We ran HSE06 on orthorhombic BaTb₂S₄ in Pnma (remark: 4f levels left out) and found that its calculated minimum vertical gap between the valence and conduction bands is 2.62 eV and its calculated band gap with SOC is 2.60 eV.
When tetragonal SrCu₁₆Be₇Ge₇SiSe₃₂ in P-42m is calculated with HSE06, the density is 5.22 g/cc.
We ran r2SCAN on hexagonal ZnAl₁₂(0001) in P6₃/m (slab: large) and found that its fluorine adsorption energy calculated with the r²SCAN functional is -1.41 eV.
We ran HSE06 on monoclinic Os₃As₂S₄ in P2₁/c (temperature: 300) and found that its c-axis lattice thermal conductivity at 300 K from the Boltzmann transport equation with HSE06 is 30.55 W/m-K.
When monoclinic NaLiMgSiTe₄ in P2₁/m is calculated with HSE06, the calculated band gap Eg is 1.3 eV.
When orthorhombic P₃N₃F₆ in Pnma is calculated with r²SCAN+rVV10, the E_form is -2.0 eV atom⁻¹.
When orthorhombic La₃Pd₄Sb₄(105) in Immm is calculated with r2SCAN, the surface energy per unit area is 0.8 J m-2.
When the (100) surface plane of tetragonal sodium bismuth sulfide (NaBiS₂) in P4₁2₁2 is calculated with r2SCAN, the surface energy per unit area is 0.3 J m-2.
We ran r2SCAN on tetragonal Ca₄MgPt₃ in I4/mcm and found that its net magnetization is 0.0 μB/atom.
When hexagonal BaNi₂P₄ in P6₂22 is calculated with r2SCAN, the atomic volume is 18 Å³/atom.
We ran r2SCAN on W14Os3Ir15 in Pm and found that its elastic shear modulus is 206 GPa and its E-modulus is 520 GPa.
We ran r²SCAN+rVV10 on orthorhombic CsZr₆Si₆Te₄Se₂I in Cmcm and found that its net magnetization is 0.0 μB/atom.
We ran r²SCAN+rVV10 on trigonal HgZn₃Si₂₁P₃ in P-31m and found that its E_form is 0.0 eV atom⁻¹.
When orthorhombic CsRh₃PtGe₃ in Cmmm is calculated with r2SCAN, the calculated band gap Eg is 0.0 eV.
When triclinic Cu₃Mg₁₆O₁₉ in P1 is calculated with r²SCAN+U, the E_form is -2.7 eV atom⁻¹.
When trigonal CuAlHf₂N₄ in P3m1 is calculated with r2SCAN, the density is 8.55 g/cc, the formation energy with respect to competing phases is 46 meV/atom and the cohesive energy per atom is 6.38 eV atom⁻¹.
We ran r²SCAN+U on SmVO3 in Pnma and found that its elastic shear modulus is 89 GPa and its E-modulus is 232 GPa.
We ran r²SCAN+rVV10 on triclinic PbHg₆Cd₁₁Se₆S₁₂ in P1 and found that its atomic volume is 27 Å³/atom.
When tetragonal Cs₂NaSiSe in P-42m is calculated with r²SCAN+rVV10, the atomic volume is 36 Å³/atom.
When eta-Nb₃Ni₂Si is calculated with r2SCAN, the E_form is -0.4 eV atom⁻¹.
When Ruddlesden–Popper SrNd₂Al₂O₇ is calculated with HSE06 (remark: 4f moments left out), the net magnetization is 0.0 μB/atom.
We ran r²SCAN+rVV10 on monoclinic LiLa₃SnTe₃ in P2₁/m and found that its atomic volume is 33 Å³/atom.
When hydrogen at an interstitial site in rhombohedral Sn₃As₂Te₂S₄ in R-3m is calculated with r²SCAN+rVV10, against HSE06's band edges, the defect formation energy of interstitial hydrogen in the +1 charge state for EF at the top of the valence band is 1.40 eV.
We ran r²SCAN+U on tetragonal ferrous oxide (FeO) in I-4m2 and found that its E_form is -1.4 eV atom⁻¹. Experiment gives FeO (Fm-3m) a formation enthalpy of -272 kJ/mol.
We ran r2SCAN on trigonal YCo₂Si₃ in P-3m1 and found that its bulk modulus B0 is 142 GPa.
We ran r2SCAN on cubic Au₂GaAl₃ in Pn-3m and found that its net magnetization is 0.0 μB/atom.
When Y3BiO6 in R-3 is calculated with r2SCAN, the bulk modulus B0 is 113 GPa.
We ran r2SCAN on tetragonal MnGaN₂(112) in I-42d and found that its surface energy per unit area is 1.4 J m-2.
When tetragonal Hf₃Si₄Se₂ in I4/mmm is calculated with r²SCAN+rVV10, the elastic shear modulus is 76 GPa and the E-modulus is 183 GPa.
When monoclinic AgCuSiSe₃ in Cc is calculated with HSE06, the calculated band gap Eg is 1.4 eV.
When the (01-12) surface of Ag6Al10B in R3m (slab: large) is calculated with r2SCAN, the hydrogen adsorption energy calculated with the r²SCAN functional is -0.14 eV, the nitrogen adsorption energy calculated with the r²SCAN functional is -1.73 eV and the r²SCAN adsorption energy difference ΔE_H* − ΔE_N* is 1.59 eV.
We ran HSE06 on monoclinic MgBe₂F₆ in C2 and found that its calculated band gap Eg is 9.8 eV.